formula  symmetry  case  theory  remark  result  expt.
AlIn3N2Sb2  Pmm2  on the lattice of Ga3AlN2Sb2  PBEsol  doubtful: the k-mesh, or the interpolation on it, may be too coarse  density of states within about 0.2 eV of the Fermi level 0.285 states/eV per atom  -
rutile GeO2  P42/mnm  -  rigid-ion Morse (force field)  -  elastic constant C44 168.9 GPa; Poisson's ratio (Hill average) 0.256; longitudinal speed of sound in a polycrystal 9.014 km/s; transverse speed of sound in a polycrystal 5.164 km/s; elastic Debye temperature 809.1 K  C44 = 161.5 GPa (rutile structure, 298 K), Poisson's ratio = 0.256 (rutile, 293 K, Hill average of single-crystal elastic constants, ultrasonic pulse), longitudinal speed of sound = 8.56 km/s (rutile, 298 K), transverse speed of sound = 4.9 km/s (rutile, 298 K), Debye temperature = 870 K (tetragonal)
Zn2CdO3  P63mc  +0.8% uniaxial strain along [0001]  r²SCAN  -  energy relative to the unstrained cell 0.369 meV/atom; uniaxial stress, positive in tension 1.122 GPa  -
VNbCP  P-6m2  -2.4% biaxial strain in the (10-10) plane, other dimensions held  MS2  doubtful: the k-mesh, or the interpolation on it, may be too coarse  density of states within about 0.2 eV of the Fermi level 0.336 states/eV per atom  -
InNbO4  P-4m2  at 6 GPa  LDA  -  hole mass (harmonic mean over directions) 1.495 m_e  -
FeSe2  P63/mmc  -  PET-OMat-S (machine-learned potential)  doubtful: it includes the strain energy of another functional's geometry  energy relative to the Pnnm structure 170.5 meV/atom  -
Mg5Zn2O7  I4/mmm  -1.2% uniaxial strain along [001]  PBE  -  volume 9.7 Å³ per atom  -
Cu2Se  F-43m  -  PBEsol  -  theoretical band gap 0.00 eV  Cu2Se (fluorite, Fm-3m): band gap = 1.2 eV (300 K, direct, uncertain)